First-principles data

Crystal & System & Theory & Remark & Result \\
\hline
RuO(CH₂CHCHCH₂)(a) → RuO(a) + CH₂CHCHCH₂(a) on the ruthenium (101̄5) surface & - & rev-vdW-DF2 & this method puts whole depositions too far uphill; a bond is so stretched that an adsorbate may be little more than its pieces & reaction energy for separately adsorbed reactants and products -0.62 eV \\
methylated amorphous SiO2 (a model of SiOCH), with 2.8 Si-CH3 and 1.4 OH per nm² & reaction O-H* + CoCp(CO)2 → O-Co(CO)2* + CpH (CoCp(CO)2 = dicarbonyl(cyclopentadienyl)cobalt), 1.45 nm² cell & HSE06-D3(BJ)//r2SCAN+rVV10 & not checked against measurements; a structure isn't fully relaxed; one patch of a glass that a learned potential made; the slab may have a lower form & reaction energy to the fully separated products, referenced to the separated reactants 1.38 eV; product desorption energy 0.71 eV \\
loss of the last ligand from Al(N(CH₃)₃)* to form Al* and N(CH₃)₃* on Mo(110) & - & RPBE//rev-vdW-DF2 & this method puts whole depositions too far uphill & reaction energy for separately adsorbed reactants and products 0.74 eV \\
clean TiN (100) facet & reaction HexSH → C6H13S* + H* (by S-H scission, with the H going to the surface's N; HexSH = hexanethiol), 1.16 nm² of surface per supercell & RPBE//r2SCAN+rVV10 & not checked against measurements & energy of the adsorbed products relative to the separated reactants 0.39 eV \\
Si(110) surface with each topmost Si atom bonded to one H atom & etch step (*Si)(*SiH)SiF2 → the surface without it + SiF2(g) (SiF2 leaving; once the site has reacted with 1 HF), simulation box with 1.25 nm² in-plane area & RPBE//r2SCAN+rVV10 & not checked against measurements & reaction energy (to the adsorbed products, before desorption) 0.99 eV \\
CH₂CN* → CHCN* + H* on W(110) & - & r2SCAN+rVV10//rev-vdW-DF2 & not checked against measurements & reaction energy for separately adsorbed reactants and products -0.45 eV \\
Cu(111) (clean surface) & reaction AlMe2(OiPr) → AlMe(OiPr)* + Me* (AlMe2(OiPr) = isopropoxodimethylaluminium) at a full inhibitor layer of acetylacetone (enol) (bound by Hacac → C5H7O2* + ½ H2; 2.7 per nm²), 1.48 nm² of surface per supercell & r2SCAN+rVV10 & not checked against measurements; the inhibitors move aside, over an unknown barrier & energy of the adsorbed products relative to the separated reactants -1.49 eV \\
the reaction CH3NCH* → CH3N* + CH* on Al-terminated RuAl(100) & - & rev-vdW-DF2 & not checked against measurements & reaction energy for separately adsorbed reactants and products 0.66 eV \\
the reaction SiH2I2* → SiH2I* + I* on Si-terminated hexagonal MoSi2(10-11) & - & optB88-vdW//rev-vdW-DF2 & not checked against measurements; the surface itself rearranges & reaction energy for separately adsorbed reactants and products -1.16 eV \\
elementary step CH₃CNHCH₂* → CH₃CNCH₂* + H* on the Ni-terminated (100) surface of δ-Ni₂Si (axes b < a < c) & - & rev-vdW-DF2 & not checked against measurements & reaction energy for separately adsorbed reactants and products 0.27 eV \\
clean rhodium (111) surface & reaction NMe2* → MeN=CH2* + H* (ligand's decomposition on a metal; following HNMe2 → NMe2* + H), slab model with a 0.99 nm² lateral cell & rev-vdW-DF2//r2SCAN+rVV10 & not checked against measurements; its electronic state is in doubt; r2SCAN+rVV10's magnetism here may be an artefact & energy of the products relative to the reactants -0.27 eV \\
surface reaction SiHOC(CH₃)(CHC(CH₃)(O))(ads) → SiOC(CH₃)(CHC(CH₃)(O))(ads) + H(ads) on MnP-type RhSi(011) with Si termination (lattice parameters b < a < c) & - & r2SCAN+rVV10//rev-vdW-DF2 & not checked against measurements & reaction energy for separately adsorbed reactants and products 0.61 eV \\
conversion of adsorbed CH₃NC(CH₃)NCH₂ and adsorbed oxygen into adsorbed CH₃NC(CH₃)NCH and adsorbed OH on Ir(111) & - & rev-vdW-DF2 & not checked against measurements & reaction energy for separately adsorbed reactants and products 0.38 eV \\
a-HfO₂ (6.7 OH/nm²) & reaction O-H* + HfCp(NMe2)3 → O-Hf(C5H5)(NMe2)2* + HNMe2 (HfCp(NMe2)3 = (cyclopentadienyl)tris(dimethylamido)hafnium) at a full inhibitor layer of butanethiol (bound by BuSH + OH* → C4H9S* + H2O; 3.3 per nm²), less one molecule per cell,, 1.19 nm² of surface per supercell & rev-vdW-DF2//r2SCAN+rVV10 & not checked against measurements; one patch of a glass that a learned potential made; the separated products may be too high & reaction energy to the fully separated products, referenced to the separated reactants -1.23 eV \\